With r2SCAN, we obtain for barium silicofluoride (BaSiF6) [R-3m] (under uniaxial strain of +3% in the [0001] direction, other dimensions fixed) an energy difference ΔE with respect to the unstrained lattice of 4.367 meV atom⁻¹ and an applied uniaxial stress (σ > 0 for tension) of 3.335 GPa.
Calculations on zinc tin phosphide (ZnSnP2) [P-4m2] (+1% equibiaxial strain in (001)) with r2SCAN yield an energy difference ΔE with respect to the unstrained lattice of 1.590 meV atom⁻¹ and an average in-plane normal stress (+ tensile, − compressive) of 1.161 GPa.
Calculations on B-type yttrium(III) oxide (shear strain of +3.38% between the [100] and [010] directions) with PET-OMat-S (machine-learned potential) yield an energy difference ΔE with respect to the unstrained lattice of 4.531 meV atom⁻¹ and a shear component of the stress tensor of 3.084 GPa.
Calculations on TiGeO4 [I-4m2] (-3.6% biaxial strain in the (110) plane, other dimensions held) with optB88-vdW (remark: doubtful: the cell isn't fully relaxed) yield an energy difference ΔE with respect to the unstrained lattice of 37.88 meV atom⁻¹ and an average in-plane normal stress (+ tensile, − compressive) of -16.14 GPa.
Calculations on aluminum monoxycarbide (Al2CO) [P-4m2] ((001)-plane biaxial strain: +2%, cell clamped out of plane) with TM yield an energy difference ΔE with respect to the unstrained lattice of 10.90 meV atom⁻¹ and an average in-plane normal stress (+ tensile, − compressive) of 7.740 GPa.
Calculations on Li2GeSe2Te [Imm2] ((001)-plane biaxial strain: +3%, cell clamped out of plane) with r2SCAN yield an energy difference ΔE with respect to the unstrained lattice of 9.455 meV atom⁻¹ and an average in-plane normal stress (+ tensile, − compressive) of 1.833 GPa.
With r2SCAN, we obtain for Pd3Si2 [R-3m] (-1.2% equibiaxial strain in (0001)) (remark: doubtful) an energy difference ΔE with respect to the unstrained lattice of 3.068 meV atom⁻¹.
With LDA, we obtain for rock-salt magnesium selenide [Fm-3m] (+4.5% equibiaxial strain in (110)) an energy difference ΔE with respect to the unstrained lattice of 32.74 meV atom⁻¹ and an average in-plane normal stress (+ tensile, − compressive) of 5.753 GPa.
Calculations on rhombohedral LaAlO3 [R-3c] (+0.8% uniaxial strain along [0001]) with r2SCAN yield an energy difference ΔE with respect to the unstrained lattice of 0.842 meV atom⁻¹ and an applied uniaxial stress (σ > 0 for tension) of 3.077 GPa.
Calculations on Ga3InP2Sb2 [Pm] (under uniaxial strain of -4.5% in the [100] direction, other dimensions fixed) with HSEsol yield an energy difference ΔE with respect to the unstrained lattice of 24.02 meV atom⁻¹ and an applied uniaxial stress (σ > 0 for tension) of -7.044 GPa.
With r2SCAN, we obtain for In2Al5As4Bi3 [R3m] (-1.6% [1-100] uniaxial strain) an energy difference ΔE with respect to the unstrained lattice of 1.717 meV atom⁻¹ and an applied uniaxial stress (σ > 0 for tension) of -1.208 GPa.
Calculations on Hg5CdS4Te2 [P3m1] (under uniaxial strain of +3% in the [11-20] direction, other dimensions fixed) with r2SCAN yield an energy difference ΔE with respect to the unstrained lattice of 5.277 meV atom⁻¹ and an applied uniaxial stress (σ > 0 for tension) of 1.940 GPa.